* Pb₂HfTiO₆ (Pmm2, no. 25): HSE06 hybrid DFT calculated band gap 3.61 eV